Calculated properties

r2SCAN on HSE06 geometries gives fluorine replacing oxygen neighboring an oxygen vacancy in α-Al2O3 (charge 0, spin 1/2, about C1 symmetry, nucleus: O with 4 Al at 1.85 to 2.01 Å, 3.06 Å from the atom with the most spin) (remark: in a test radical the isotropic part was over 25% off the all-electron value) an isotropic ¹⁷O hyperfine coupling a of -41.2 MHz and an axial ¹⁷O hyperfine coupling b (A∥ = a + 2b) of -5.44 MHz.
DD-PBE0 on HSE06 geometries predicts that an oxygen vacancy in quartz (SiO2) (space group P3221) (charge +1, spin 1/2, about C1 symmetry, nucleus: O with 2 Si at 1.61 to 1.62 Å, 1.62 Å from the atom with the most spin, the 3rd highest in isotropic coupling's size of 3 such) (remark: this charge is never the stable one) has an isotropic ¹⁷O hyperfine coupling a of -55.5 MHz, an axial ¹⁷O hyperfine coupling b (A∥ = a + 2b) of -12.4 MHz, a quadrupole coupling eQVzz/h of ¹⁷O of -5.27 MHz and a net spin on the atom (in its Voronoi cell) of 0.073 electrons.